Compound; Symmetry; Case; Method; Remark; Result
(10-10) hexagonal Ru5W surface; P-62m, hexagonal; film 12.2 angstroms in thickness; r²SCAN+rVV10; -; surface energy 3.83 J m⁻²
(11-20) rhombohedral C2NbV2 surface; R-3m, rhombohedral; film 7.5 angstroms in thickness; r²SCAN; doubtful; E_vac − EF 3.58 eV
cubic CuMoTi2; Fm-3m, cubic; -; PET-OMAD-S (machine-learned potential); -; lowest q = 0 optical phonon frequency ν_opt (minus sign if imaginary) 179.2 cm^-1
hexagonal B4MnTa; P6/mmm, hexagonal; neutral B_Mn, supercell of 48 atoms; TM; doubtful; total magnetic moment per cell 1.517 Bohr magnetons